Li₂BaCaAs₂ [P3̄m1, #164]
functional: r2SCAN
E_f: -1.21 eV/atom

TaW₂Mo [Immm, #71]
functional: r2SCAN
real dielectric function ε_1(633 nm): -1.2
imaginary dielectric function ε_2(633 nm): 24

Ba₂AgSn₃ [Fmmm, #69]
functional: r2SCAN
bulk modulus K: 39 GPa

CaCuAlGe2 [I-4m2]
functional: r2SCAN
germanium electric field gradient (V_zz): 9.11 ×10²¹ V/m²
electric field gradient asymmetry η at the germanium nucleus: 0.14
magnitude of C_Q(Ge): 43.2 MHz
highest Ge NQR frequency: 7.18 MHz